At the r2SCAN level, an O vacancy (charge +1; the missing O was bonded to 1 In and 2 Ga; nearest metals In at 1.4 Å, Ga at 2.0 Å, Ga at 2.4 Å, In at 3.3 Å and Zn at 3.5 Å) in amorphous In-Ga-Zn oxide (In:Ga:Zn = 2:3:1) (remark: not checked against measurements; a learned potential made the glass; this form is never the stable one in HSE06) shows an rms width of the whole ESR spectrum from In, Ga and H hyperfine coupling of 138.0 mT, an overall ESR hyperfine broadening from In, Ga and H nuclei (standard deviation σ, single dominant nucleus excluded) of 53.5 mT and a PR_spin (fraction of cell, ≈170 atoms) of 0.046.
At the LAK on r²SCAN geometries level, an O vacancy holding one H (charge 0; with one electron trapped on metals) in amorphous In-Ga-Zn oxide (In:Ga:Zn = 1:4:1) (remark: not checked against measurements; a learned potential made the glass; such forms are almost never the stable ones; most sites may ionize in a larger cell; some sites aren't minima in HSE06; some sites have a separate and much higher structure than the next lower charge's) shows an rms width of the whole ESR spectrum from In, Ga and H hyperfine splittings (mean of 21 sites) of 216.6 mT, a minimum standard deviation of the full EPR spectrum due to In, Ga and H hyperfine coupling among 21 sites of 49.9 mT, a maximum standard deviation of the full EPR spectrum due to In, Ga and H hyperfine coupling among 21 sites of 787.5 mT and a 1σ spread among 21 sites in the standard deviation of the whole electron spin resonance pattern due to indium, gallium and hydrogen hyperfine splittings of 223.8 mT.
At the LAK on r²SCAN geometries level, an O vacancy holding one H (charge 0; as H on metal; the missing O was bonded to 1 In and 3 Zn; nearest metals Zn at 1.7 Å, Zn at 2.0 Å, Zn at 2.2 Å, In at 2.7 Å and Zn at 3.2 Å) in amorphous indium zinc oxide with an atomic In:Zn ratio of 1:5 (remark: not checked against measurements; a learned potential made the glass) shows an rms width of the whole ESR spectrum from In, Ga and H hyperfine coupling of 5.1 mT, an overall ESR hyperfine broadening from In, Ga and H nuclei (standard deviation σ, single dominant nucleus excluded) of 2.2 mT and a PR_spin (fraction of cell, ≈150 atoms) of 0.062.
According to LAK on r²SCAN geometries, an O vacancy with one H 3.4 Å away (charge 0; as H on metal; the missing O was bonded to 1 Ga and 3 Zn; the metals nearest to the vacant site are Zn at 1.8 Å, Ga at 1.8 Å, Zn at 2.9 Å, Zn at 3.4 Å and Zn at 3.4 Å) in non-crystalline In–Ga–Zn oxide with [In]:[Ga]:[Zn] = 1:1:2 (remark: not checked against measurements; a learned potential made the glass; this form is never the stable one in HSE06) has an rms width of the whole ESR spectrum from In, Ga and H hyperfine coupling of 37.4 mT, an overall ESR hyperfine broadening from In, Ga and H nuclei (standard deviation σ, single dominant nucleus excluded) of 6.2 mT and a PR_spin (fraction of cell, ≈160 atoms) of 0.048.